Computed values

Task: estimate the PET-OMAD-S (machine-learned potential) result for TiIrCu (Cmcm).
Answer: lowest ω_opt(Γ) (< 0 if imaginary) 42.78 cm⁻¹

Task: estimate the r2SCAN meta-GGA result for VCo2Zn (P4/mmm) (shear strain of +1.5% between the [110] and [001] directions).
Answer: lowest ω_opt(Γ) (< 0 if imaginary) 180.1 cm⁻¹

Task: estimate the r2SCAN meta-GGA result for La8AgAuAl2 (I4/mmm) (shear strain of +4.5% between the [100] and [001] directions) (remark: without LO-TO splitting).
Answer: highest-frequency Γ mode without LO–TO splitting 221 cm⁻¹

Task: estimate the r2SCAN meta-GGA result for Ba2CaPbSe4 (P2/m).
Answer: average of the 6 shortest interatomic distances from the Se site 3.182 Å